Relaxed structures from a DFT study of a Si dangling bond (backed by two Si and one O) near the interface of Al2O3/SiO2 on Si(001)

They can include metastable forms and reference structures, such as a clean host or a free molecule. Learned potentials proposed many of the starting structures, and made any amorphous part.

A reaction's end (Al42H5O119Si118, net moment 1 μB), relaxed in r2SCAN:
284
Lattice="10.8885 0 0 0 10.8885 0 -0.3053 0.1939 35.7492" pbc="T T T"
Si 7.093 7.093 0.076
Si 1.058 6.577 0.27
Si 6.612 1.144 0.421
Si 9.25 9.388 0.39
Si 3.603 3.565 0.518
Si 9.836 4.282 0.514
Si 4.314 9.949 0.549
Si 1.996 1.802 0.609
Si 5.48 8.161 1.519
Si 2.691 5.445 1.593
Si 8.17 5.532 1.585
Si 0.004 8.22 1.625
Si 5.444 2.735 1.715
Si 8.147 0.011 1.772
Si 0.149 2.734 1.754
Si 2.869 0.152 2.004
Si 4.107 6.82 2.916
Si 9.584 1.386 3.034
Si 6.83 4.159 2.977
Si 9.533 6.862 3.027
Si 1.376 9.561 3.043
Si 1.412 4.154 3.127
Si 6.786 9.499 3.058
Si 4.233 1.47 3.297
Si 0.023 0.029 4.419
Si 8.208 2.782 4.353
Si -0.005 5.495 4.419
Si 5.461 5.498 4.355
Si 2.766 8.177 4.35
Si 8.187 8.199 4.416
Si 2.784 2.832 4.514
Si 5.526 10.872 4.507
Si 1.398 6.843 5.747
Si 1.39 1.407 5.777
Si 6.899 1.4 5.77
Si 9.541 4.117 5.777
Si 4.146 4.18 5.822
Si 6.82 6.839 5.757
Si 4.1 9.531 5.787
Si 9.55 9.567 5.78
Si 0.033 2.763 7.145
Si 5.511 2.758 7.112
Si 8.181 5.488 7.126
Si 0.043 8.203 7.111
Si 5.474 8.189 7.148
Si 2.746 10.924 7.126
Si 8.22 0.048 7.155
Si 2.749 5.514 7.154
Si 4.132 1.403 8.465
Si 9.576 1.393 8.511
Si 1.397 4.136 8.516
Si 6.828 4.129 8.487
Si 9.57 6.846 8.481
Si 4.098 6.861 8.522
Si 1.397 9.554 8.482
Si 6.847 9.563 8.506
Si 2.8 2.776 9.846
Si 8.212 2.79 9.818
Si 5.443 5.471 9.849
Si 0.041 10.886 9.841
Si 5.446 10.907 9.844
Si 0.037 5.516 9.88
Si 2.742 8.219 9.881
Si 8.229 8.202 9.868
Si 1.44 1.357 11.129
Si 6.821 1.428 11.114
Si 9.553 4.14 11.205
Si 6.821 6.823 11.176
Si 4.098 4.164 11.28
Si 1.396 6.881 11.285
Si 4.097 9.55 11.258
Si 9.627 9.522 11.264
Si 8.213 0.095 12.416
Si 0.118 2.752 12.425
Si 5.519 2.77 12.535
Si 8.144 5.483 12.567
Si 5.474 8.144 12.571
Si 2.707 10.914 12.593
Si 2.723 5.534 12.694
Si 0.082 8.186 12.763
Si 9.605 1.446 13.717
Si 6.875 9.621 13.736
Si 4.077 1.46 13.824
Si 1.279 4.099 13.949
Si 6.858 4.076 13.98
Si 9.495 6.737 14.022
Si 4.168 6.848 14.104
Si 1.455 9.635 14.174
Si 5.393 10.868 14.996
Si 8.654 3.055 15.114
Si 8.389 8.514 15.107
Si 2.91 2.969 15.186
Si 10.323 4.865 15.234
Si 10.568 10.839 15.238
Si 5.247 5.114 15.351
Si 3.213 8.581 15.427
O 9.59 9.553 15.427
O 4.018 4.081 15.626
O 4.384 9.703 15.575
O 8.296 2.208 16.5
O 2.338 2.354 16.589
H 10.723 5.182 16.634
O 7.732 8.293 16.596
O 10.478 0.687 16.707
O 5.812 5.381 16.854
O 2.96 8.195 17.017
H 6.427 10.697 17.219
H 6.019 10.116 17.444
Si 9.235 1.357 17.533
O 7.906 6.216 18.097
Si 8.116 7.798 18.061
Si 2.577 2.379 18.178
Si 6.508 5.413 18.3
O 3.785 10.434 18.26
O 8.408 0.302 18.421
Si 3.258 8.912 18.436
O 9.86 2.481 18.518
O 4.151 2.018 18.564
O 9.61 8.048 18.636
O 2.294 3.838 18.85
O 1.624 1.294 18.898
O 6.914 3.998 18.972
O 7.119 8.636 19.159
O 1.834 8.984 19.232
Si 4.331 0.608 19.333
O 5.679 6.155 19.427
O 4.237 8.295 19.512
Al 7.626 10.354 19.711
O 5.841 0.232 19.909
Si 9.956 2.733 20.087
Al 5.754 7.736 20.062
O 0.099 3.936 20.32
Si 9.693 8.01 20.269
Si 1.717 4.047 20.357
Al 1.538 1.03 20.595
Si 7.058 3.79 20.571
O 9.193 9.538 20.638
O 8.529 3.082 20.749
O 3.492 0.702 20.769
O 10.548 1.342 20.838
Si 1.562 8.765 20.781
O 2.169 5.438 20.946
O 8.92 6.788 20.893
O 0.268 7.866 20.904
O 5.893 2.805 21.056
O 2.154 2.682 21.25
O 7.809 0.453 21.323
Al 6.249 1.172 21.439
O 1.379 10.266 21.486
O 7.154 5.036 21.636
O 6.055 8.014 21.744
Al 9.504 10.969 21.66
O 2.552 8.161 21.934
Al 3.557 1.928 22.242
Al 8.806 5.611 22.154
Al 2.868 6.393 22.177
O 4.488 5.827 22.511
O 5.151 1.15 22.809
O 9.859 4.502 22.891
Al 6.27 5.941 23.058
Al 2.353 9.925 23.058
Al 5.574 8.632 23.254
O 10.03 10.85 23.264
O 2.585 0.823 23.375
O 3.36 3.159 23.558
O 8.071 6.422 23.555
O 4.047 9.54 23.559
O 2.336 5.826 23.781
Al 4.012 4.764 23.933
O 5.883 4.528 24.069
O 6.411 9.993 24.099
Al 4.947 11.001 24.192
O 0.504 2.464 24.255
O 5.813 7.27 24.296
Al 10.113 3.735 24.384
Al 10.196 1.149 24.488
Al 2.206 2.186 24.528
O -0.143 7.522 24.458
O 1.668 9.417 24.615
Al 1.04 6.276 24.842
Al 9.014 7.196 24.795
O 8.96 2.345 24.898
O 8.844 8.937 25.032
Al -0.133 9.262 25.223
O -0.058 4.963 25.425
Al 7.337 9.614 25.554
O -0.103 0.153 25.739
O 4.101 4.715 25.711
Al 3.148 9.383 25.67
Al 5.937 4.245 25.804
O 4.168 10.948 25.768
O 3.761 7.758 25.917
O 5.785 2.306 25.976
Al 5.405 7.192 26.02
Al 7.64 2.123 26.214
O 2.671 2.177 26.233
O 7.707 0.23 26.321
O 7.62 3.924 26.373
O 1.489 6.555 26.532
O 8.863 6.743 26.523
O 6.243 8.664 26.634
O 6.293 5.845 26.726
Al 4.334 1.71 26.838
O -0.141 9.058 27.042
Al 0.284 5.346 27.212
Al 3.334 4.692 27.259
Al 7.989 5.38 27.323
O 2.503 9.208 27.328
Al 2.632 7.444 27.545
Al 0.184 10.975 27.476
O 1.653 4.221 27.572
O -0.057 2.065 27.704
Al 9.61 7.925 27.738
O 9.659 4.513 27.823
Al 1.663 2.409 27.886
O 8.106 1.907 27.965
O 4.199 3.317 28.002
O 3.907 6.203 27.966
O 1.775 0.573 28.081
Al 8.128 10.964 28.07
O 8.191 8.894 28.248
O 4.374 0.706 28.421
Al 9.47 2.859 28.433
Al 6.411 8.749 28.441
O 10.58 6.617 28.502
Al 3.048 10.352 28.5
O 9.784 10.843 28.715
O 4.648 9.026 28.893
O 6.681 10.71 29.015
O 8.089 5.75 29.333
O 6.037 7.119 29.424
O 2.319 7.238 29.417
Si 5.483 0.698 29.724
O 2.271 2.718 29.692
Al 9.907 5.291 29.672
Al 4.134 6.718 29.693
Al 4.05 3.261 29.776
O 9.361 3.544 30.055
O 5.375 2.206 30.237
O 0.808 4.83 30.244
O 2.843 9.878 30.207
O 4.104 5.009 30.442
Si 9.954 10.745 30.362
Si 7.114 6.46 30.462
Si 4.326 9.233 30.525
O 0.568 0.179 30.689
Al 1.226 6.705 30.736
O 9.691 9.202 30.703
O 8.93 0.91 30.94
Si 1.385 3.432 30.947
O 10.254 6.624 31.009
O 5.155 10.552 30.957
O 4.345 7.808 31.184
O 7.85 7.64 31.282
Al 9.433 2.496 31.479
Al 1.708 10.129 31.51
Si 9.4 7.901 31.581
O 6.588 5.576 31.722
O 0.264 2.668 31.752
O 2.699 3.608 31.948
O 1.19 8.444 31.936
Si 3.374 5.086 31.998
O 2.232 6.155 32.035
O 8.293 2.888 32.659
O 2.608 10.95 32.712
O 4.462 5.327 33.13
O 9.819 8.06 33.137
Si 6.051 5.552 33.29
Si 0.507 8.377 33.45
O 0.634 9.899 33.977
Si 7.735 3.119 34.105
O 6.613 4.28 34.071
Si 2.006 10.785 34.178
O 6.335 6.802 34.3
O 1.143 7.368 34.529
O 7.025 1.841 34.798
H 3.633 3.966 34.842
O 1.567 1.288 34.867
O 8.961 3.607 35.03
O 3 9.837 35.05
H 9.458 10.333 34.979
O 7.882 8.464 35.552
O 5.157 0.265 35.704
O 10.55 5.606 35.654

A reaction's end (Al42H5O119Si118, net moment 1 μB), relaxed in r2SCAN:
284
Lattice="10.8885 0 0 0 10.8885 0 -0.3053 0.1939 35.7492" pbc="T T T"
Si 7.104 7.068 0.082
Si 1.069 6.554 0.272
Si 6.623 1.12 0.426
Si 9.261 9.363 0.396
Si 3.617 3.54 0.523
Si 9.845 4.259 0.518
Si 2.01 1.778 0.614
Si 4.325 9.925 0.552
Si 5.491 8.138 1.524
Si 2.704 5.421 1.595
Si 8.181 5.509 1.593
Si 0.017 8.195 1.63
Si 5.457 2.709 1.722
Si 0.161 2.71 1.755
Si 8.159 10.876 1.776
Si 2.883 0.128 2.01
Si 4.12 6.795 2.921
Si 9.598 1.361 3.038
Si 6.844 4.134 2.984
Si 9.547 6.838 3.034
Si 1.39 9.536 3.049
Si 1.425 4.13 3.13
Si 6.799 9.475 3.064
Si 4.248 1.444 3.304
Si 8.224 2.757 4.359
Si 0.01 5.47 4.425
Si 5.474 5.473 4.361
Si 2.781 8.151 4.356
Si 8.201 8.175 4.422
Si 0.037 10.893 4.424
Si 2.797 2.807 4.518
Si 5.542 10.847 4.516
Si 1.405 1.382 5.783
Si 6.917 1.375 5.778
Si 9.557 4.091 5.783
Si 4.16 4.155 5.827
Si 1.415 6.818 5.754
Si 6.834 6.814 5.762
Si 4.116 9.504 5.794
Si 9.565 9.542 5.786
Si 5.527 2.734 7.116
Si 8.196 5.463 7.13
Si 0.058 8.178 7.116
Si 2.762 10.898 7.13
Si 0.049 2.738 7.153
Si 2.766 5.489 7.162
Si 5.49 8.162 7.158
Si 8.24 10.912 7.165
Si 4.151 1.376 8.468
Si 9.598 1.367 8.524
Si 1.415 4.11 8.524
Si 6.845 4.105 8.491
Si 4.116 6.832 8.535
Si 9.584 6.821 8.485
Si 1.414 9.527 8.487
Si 6.864 9.539 8.513
Si 8.226 2.765 9.823
Si 2.823 2.748 9.85
Si 5.463 5.44 9.863
Si 0.051 5.49 9.884
Si 2.757 8.194 9.888
Si 8.246 8.177 9.874
Si 0.069 10.861 9.856
Si 5.464 10.884 9.852
Si 1.477 1.329 11.144
Si 6.837 1.408 11.125
Si 9.564 4.115 11.21
Si 6.839 6.801 11.185
Si 4.12 4.126 11.292
Si 1.41 6.854 11.288
Si 4.113 9.528 11.264
Si 9.645 9.496 11.269
Si 8.23 0.072 12.419
Si 0.136 2.721 12.416
Si 5.538 2.734 12.566
Si 8.159 5.46 12.577
Si 5.483 8.122 12.575
Si 2.749 10.896 12.623
Si 2.738 5.501 12.686
Si 0.099 8.161 12.768
Si 9.632 1.416 13.716
Si 6.894 9.595 13.733
Si 4.138 1.407 13.893
Si 1.301 4.061 13.934
Si 6.874 4.059 13.998
Si 9.517 6.711 14.03
Si 4.173 6.816 14.095
Si 1.476 9.609 14.179
Si 8.7 3.046 15.095
Si 8.401 8.49 15.1
Si 5.442 10.788 15.092
Si 2.922 2.938 15.19
Si 10.362 4.843 15.227
Si 10.588 10.806 15.247
Si 5.244 5.099 15.357
Si 3.21 8.527 15.433
O 9.613 9.516 15.42
O 3.985 4.098 15.618
O 4.418 9.607 15.59
O 8.36 2.198 16.478
O 2.338 2.333 16.593
H -0.129 5.146 16.631
O 7.704 8.318 16.579
O 10.489 0.634 16.725
H 6.205 2.366 16.67
H 5.546 2.573 16.94
O 5.775 5.384 16.869
O 2.934 8.168 17.027
Si 9.236 1.312 17.529
Si 8.084 7.813 18.041
O 7.881 6.229 18.073
Si 2.538 2.358 18.187
O 3.843 10.412 18.227
Si 6.496 5.415 18.303
O 8.347 0.266 18.368
Si 3.26 8.91 18.427
O 9.844 2.421 18.541
O 4.103 2.014 18.611
O 9.58 8.052 18.614
O 2.243 3.821 18.843
O 1.596 1.26 18.897
O 6.923 4.006 18.975
O 7.084 8.645 19.137
O 1.842 9.044 19.229
Si 4.319 0.588 19.334
O 5.677 6.149 19.442
O 4.206 8.271 19.52
Al 7.609 10.347 19.699
O 5.835 0.234 19.898
Si 9.938 2.704 20.103
Al 5.736 7.738 20.059
Si 9.685 7.998 20.244
O 0.076 3.912 20.334
Si 1.695 4.025 20.36
Al 1.522 0.999 20.596
Si 7.05 3.785 20.573
O 9.186 9.524 20.627
O 3.47 0.653 20.768
O 8.511 3.06 20.759
O 0.274 7.842 20.843
Si 1.557 8.761 20.767
O 10.535 1.319 20.858
O 8.917 6.779 20.883
O 2.159 5.41 20.951
O 5.882 2.8 21.051
O 2.146 2.653 21.24
O 7.801 0.438 21.313
Al 6.245 1.167 21.431
O 1.349 10.246 21.501
O 7.15 5.028 21.638
O 6.049 8.029 21.734
Al 9.491 10.941 21.668
O 2.536 8.147 21.925
Al 8.802 5.607 22.15
Al 3.544 1.905 22.236
Al 2.861 6.379 22.172
O 4.483 5.819 22.509
O 5.14 1.134 22.796
O 9.852 4.496 22.891
Al 6.266 5.925 23.061
Al 2.343 9.905 23.057
Al 5.568 8.624 23.251
O 10.006 10.826 23.275
O 2.578 0.805 23.375
O 3.349 3.143 23.549
O 8.064 6.415 23.551
O 4.037 9.524 23.558
O 2.329 5.815 23.777
Al 4.003 4.748 23.929
O 5.875 4.512 24.068
O 6.401 9.986 24.099
O 0.495 2.448 24.247
Al 4.934 10.99 24.186
O 5.808 7.26 24.291
Al 10.107 3.722 24.379
Al 10.185 1.134 24.489
Al 2.197 2.17 24.524
O -0.152 7.509 24.454
O 1.66 9.4 24.615
Al 1.034 6.264 24.84
Al 9.007 7.184 24.795
O 8.953 2.335 24.898
O 8.835 8.923 25.034
Al -0.142 9.251 25.22
O -0.061 4.948 25.422
Al 7.328 9.604 25.552
O -0.106 0.142 25.739
O 4.093 4.699 25.707
Al 3.142 9.369 25.668
Al 5.928 4.23 25.804
O 4.159 10.935 25.764
O 3.756 7.744 25.915
O 5.779 2.291 25.972
Al 5.401 7.182 26.016
Al 7.634 2.109 26.215
O 2.664 2.163 26.229
O 7.704 0.217 26.321
O 7.61 3.909 26.376
O 1.484 6.541 26.529
O 8.858 6.727 26.521
O 6.238 8.652 26.633
O 6.287 5.833 26.722
Al 4.326 1.695 26.834
O -0.147 9.044 27.038
Al 0.278 5.332 27.209
Al 3.328 4.678 27.257
Al 7.982 5.366 27.323
O 2.498 9.194 27.328
Al 2.627 7.429 27.544
Al 0.18 10.961 27.475
O 1.647 4.207 27.571
O -0.062 2.05 27.705
Al 9.605 7.91 27.736
O 9.654 4.498 27.822
Al 1.658 2.395 27.885
O 8.102 1.892 27.966
O 4.194 3.303 27.998
O 3.902 6.187 27.965
O 1.771 0.559 28.08
Al 8.126 10.95 28.07
O 8.187 8.879 28.248
O 4.37 0.691 28.418
Al 9.465 2.845 28.433
Al 6.407 8.735 28.44
O 10.575 6.602 28.5
Al 3.043 10.338 28.498
O 9.782 10.826 28.716
O 4.644 9.01 28.892
O 6.677 10.695 29.012
O 8.086 5.736 29.333
O 6.034 7.104 29.425
O 2.315 7.224 29.416
Si 5.479 0.683 29.721
O 2.269 2.704 29.69
Al 9.904 5.278 29.671
Al 4.131 6.704 29.692
Al 4.047 3.248 29.773
O 9.359 3.532 30.055
O 5.372 2.192 30.233
O 0.807 4.817 30.243
O 2.839 9.864 30.206
O 4.104 4.996 30.441
Si 9.952 10.731 30.363
Si 7.111 6.445 30.464
Si 4.322 9.219 30.524
Al 1.225 6.69 30.737
O 9.686 9.189 30.708
O 0.566 11.052 30.693
O 8.928 0.898 30.937
Si 1.384 3.419 30.946
O 10.253 6.61 31.007
O 5.151 10.538 30.954
O 4.341 7.794 31.183
O 7.849 7.623 31.285
Al 9.433 2.483 31.478
Al 1.706 10.112 31.511
Si 9.399 7.886 31.583
O 6.589 5.558 31.723
O 0.264 2.654 31.75
O 2.7 3.593 31.946
O 1.189 8.427 31.936
Si 3.375 5.071 31.998
O 2.231 6.139 32.035
O 8.297 2.871 32.662
O 2.613 10.927 32.714
O 4.462 5.313 33.131
O 9.822 8.042 33.14
Si 6.052 5.531 33.292
Si 0.51 8.356 33.452
O 0.642 9.877 33.983
Si 7.738 3.1 34.108
O 6.609 4.255 34.07
Si 2.016 10.76 34.181
O 6.342 6.777 34.306
O 1.147 7.345 34.53
O 7.034 1.818 34.803
H 3.65 3.939 34.846
O 1.58 1.263 34.872
O 8.963 3.593 35.033
H 9.468 10.308 34.985
O 3.012 9.813 35.052
O 7.893 8.438 35.557
O 5.169 0.241 35.708
O 10.562 5.581 35.659

A reaction's end (Al42H5O119Si118, net moment 1 μB), relaxed in r2SCAN under constraints:
284
Lattice="10.8885 0 0 0 10.8885 0 -0.3053 0.1939 35.7492" pbc="T T T"
Si 7.094 7.094 0.081
Si 1.06 6.579 0.273
Si 6.614 1.146 0.426
Si 9.25 9.389 0.395
Si 3.604 3.567 0.523
Si 9.838 4.283 0.518
Si 1.998 1.804 0.614
Si 4.315 9.951 0.553
Si 5.481 8.164 1.524
Si 2.692 5.447 1.598
Si 8.172 5.534 1.59
Si 0.006 8.221 1.629
Si 5.446 2.737 1.72
Si 8.148 0.013 1.777
Si 0.151 2.736 1.758
Si 2.872 0.154 2.009
Si 4.108 6.823 2.921
Si 9.586 1.389 3.039
Si 6.832 4.162 2.982
Si 9.535 6.865 3.032
Si 1.377 9.563 3.048
Si 1.413 4.157 3.133
Si 6.786 9.502 3.065
Si 4.235 1.472 3.302
Si 0.025 0.032 4.424
Si 8.21 2.785 4.358
Si -0.003 5.498 4.426
Si 5.463 5.501 4.36
Si 2.768 8.18 4.356
Si 8.189 8.202 4.421
Si 2.785 2.834 4.519
Si 5.528 10.877 4.516
Si 1.391 1.41 5.782
Si 6.902 1.406 5.779
Si 9.542 4.12 5.783
Si 4.148 4.183 5.827
Si 1.401 6.847 5.754
Si 6.821 6.841 5.762
Si 4.101 9.535 5.794
Si 9.552 9.57 5.785
Si 2.747 0.039 7.132
Si 5.514 2.764 7.12
Si 8.182 5.491 7.132
Si 0.045 8.208 7.117
Si 8.225 0.052 7.162
Si 0.035 2.766 7.15
Si 2.752 5.517 7.159
Si 5.476 8.191 7.154
Si 4.134 1.406 8.47
Si 9.582 1.395 8.52
Si 1.4 4.139 8.52
Si 6.83 4.137 8.498
Si 4.101 6.863 8.528
Si 9.571 6.85 8.487
Si 1.398 9.558 8.491
Si 6.849 9.567 8.51
Si 8.214 2.792 9.824
Si 5.448 10.91 9.849
Si 2.804 2.78 9.851
Si 0.04 5.519 9.883
Si 5.447 5.481 9.864
Si 2.743 8.22 9.886
Si 8.232 8.208 9.873
Si 0.046 10.891 9.856
Si 1.452 1.361 11.141
Si 6.822 1.431 11.12
Si 9.555 4.143 11.208
Si 6.824 6.84 11.189
Si 4.1 4.167 11.286
Si 1.397 6.884 11.29
Si 9.625 9.526 11.274
Si 4.098 9.551 11.262
Si 8.207 0.097 12.43
Si 0.123 2.756 12.428
Si 5.517 2.769 12.542
Si 8.149 5.489 12.568
Si 5.476 8.163 12.591
Si 2.718 10.913 12.607
Si 2.726 5.538 12.697
Si 0.083 8.189 12.767
Si 9.61 1.448 13.718
Si 4.097 1.445 13.844
Si 6.869 9.639 13.773
Si 1.285 4.101 13.951
Si 6.863 4.081 13.975
Si 9.5 6.739 14.024
Si 4.169 6.849 14.109
Si 1.457 9.631 14.182
Si 8.661 3.064 15.109
Si 8.392 8.511 15.112
Si 5.388 10.863 15.082
Si 2.915 2.963 15.183
Si 10.331 4.869 15.237
Si 10.568 10.838 15.241
Si 5.251 5.112 15.349
Si 3.208 8.568 15.441
O 9.596 9.548 15.431
O 4.023 4.075 15.621
O 4.361 9.7 15.603
H 6.017 0.68 16.238
O 8.293 2.221 16.492
O 2.335 2.353 16.584
H 10.725 5.183 16.639
O 7.736 8.278 16.598
O 10.466 0.688 16.706
O 5.817 5.37 16.851
O 2.965 8.17 17.031
H 6.224 10.146 17.345
Si 9.213 1.35 17.524
O 7.906 6.202 18.1
Si 8.116 7.784 18.064
Si 2.572 2.375 18.174
O 3.8 10.424 18.246
Si 6.508 5.4 18.299
O 8.37 0.286 18.384
Si 3.272 8.904 18.44
O 9.836 2.46 18.524
O 4.147 2.015 18.556
O 9.612 8.036 18.63
O 2.289 3.834 18.847
O 1.621 1.288 18.892
O 6.915 3.986 18.972
O 7.123 8.616 19.169
O 1.846 8.99 19.232
Si 4.333 0.603 19.322
O 5.671 6.142 19.421
O 4.243 8.296 19.531
Al 7.615 10.347 19.694
O 5.841 0.229 19.899
Si 9.948 2.722 20.09
Al 5.755 7.716 20.069
O 0.093 3.925 20.313
Si 9.696 8.006 20.263
Si 1.711 4.04 20.353
Al 1.538 1.023 20.59
Si 7.056 3.784 20.573
O 9.198 9.537 20.622
O 3.492 0.696 20.758
O 10.546 1.333 20.837
O 8.524 3.072 20.758
Si 1.565 8.763 20.778
O 2.158 5.432 20.944
O 8.922 6.788 20.894
O 0.272 7.862 20.893
O 5.889 2.801 21.055
O 2.151 2.675 21.245
O 7.806 0.442 21.311
Al 6.249 1.167 21.431
O 1.38 10.262 21.486
O 7.153 5.035 21.63
Al 9.5 10.96 21.655
O 6.061 7.962 21.76
O 2.548 8.155 21.935
Al 3.558 1.922 22.235
Al 8.804 5.61 22.154
Al 2.859 6.385 22.176
O 4.478 5.819 22.503
O 5.151 1.142 22.801
O 9.859 4.503 22.891
Al 6.263 5.952 23.043
Al 2.353 9.919 23.056
Al 5.572 8.622 23.255
O 10.024 10.844 23.26
O 2.588 0.818 23.371
O 4.048 9.534 23.547
O 3.361 3.154 23.552
O 8.068 6.425 23.552
O 2.332 5.821 23.78
Al 4.014 4.759 23.928
O 5.884 4.533 24.06
O 6.41 9.985 24.095
O 0.504 2.46 24.249
Al 4.944 10.994 24.184
O 5.803 7.263 24.3
Al 10.113 3.731 24.381
Al 10.196 1.144 24.481
Al 2.207 2.182 24.522
O -0.145 7.52 24.457
O 1.668 9.415 24.615
Al 1.037 6.273 24.842
Al 9.012 7.194 24.794
O 8.961 2.341 24.893
O 8.843 8.935 25.033
Al -0.134 9.26 25.223
O -0.058 4.959 25.425
Al 7.334 9.61 25.552
O -0.105 0.151 25.736
O 4.104 4.714 25.707
Al 3.145 9.383 25.674
Al 5.941 4.245 25.794
O 4.168 10.944 25.762
O 3.757 7.758 25.92
O 5.787 2.308 25.972
Al 5.4 7.187 26.024
Al 7.641 2.121 26.209
O 2.672 2.175 26.229
O 7.703 0.228 26.319
O 7.625 3.924 26.363
O 1.487 6.555 26.531
O 8.864 6.741 26.522
O 6.241 8.66 26.634
O 6.294 5.841 26.727
Al 4.335 1.709 26.834
O -0.142 9.057 27.042
Al 0.283 5.344 27.212
Al 3.337 4.69 27.255
Al 7.99 5.377 27.32
O 2.501 9.208 27.331
Al 2.631 7.442 27.544
Al 0.184 10.976 27.473
O 1.655 4.22 27.571
O -0.056 2.065 27.701
Al 9.61 7.923 27.738
O 9.658 4.511 27.825
Al 1.665 2.409 27.883
O 8.106 1.907 27.961
O 4.198 3.314 28
O 3.908 6.202 27.965
O 1.775 0.573 28.079
Al 8.128 10.964 28.067
O 8.191 8.893 28.247
O 4.375 0.705 28.418
Al 9.47 2.856 28.432
Al 6.411 8.748 28.44
O 10.579 6.615 28.503
Al 3.047 10.353 28.5
O 9.783 10.845 28.713
O 4.649 9.024 28.893
O 6.682 10.709 29.013
O 8.09 5.748 29.336
O 6.038 7.118 29.425
O 2.319 7.236 29.416
Si 5.483 0.696 29.722
O 2.272 2.717 29.692
Al 9.906 5.289 29.673
Al 4.135 6.717 29.692
Al 4.05 3.26 29.773
O 9.361 3.54 30.055
O 5.375 2.204 30.235
O 0.808 4.829 30.244
O 2.844 9.879 30.208
O 4.105 5.008 30.442
Si 9.955 10.744 30.36
Si 7.115 6.46 30.464
Si 4.327 9.232 30.525
O 0.569 0.178 30.687
Al 1.226 6.7 30.734
O 9.695 9.199 30.7
O 8.931 0.907 30.942
Si 1.386 3.43 30.947
O 10.255 6.622 31.011
O 5.156 10.551 30.956
O 4.346 7.807 31.184
O 7.852 7.641 31.283
Al 9.434 2.493 31.479
Al 1.709 10.13 31.51
Si 9.403 7.901 31.581
O 6.589 5.578 31.725
O 0.265 2.666 31.752
O 2.699 3.608 31.95
O 1.192 8.447 31.94
Si 3.375 5.085 31.998
O 2.233 6.155 32.034
O 8.297 2.886 32.663
O 2.605 10.953 32.715
O 4.462 5.327 33.131
O 9.821 8.062 33.138
Si 6.051 5.552 33.292
Si 0.508 8.378 33.453
O 0.634 9.899 33.984
Si 7.738 3.12 34.108
O 6.615 4.28 34.071
Si 2.006 10.786 34.181
O 6.334 6.8 34.306
O 1.144 7.369 34.532
O 7.028 1.842 34.803
H 3.636 3.97 34.847
O 1.568 1.288 34.872
O 8.963 3.61 35.034
H 9.458 10.335 34.985
O 3.002 9.84 35.053
O 7.883 8.464 35.556
O 5.16 0.267 35.709
O 10.553 5.607 35.659
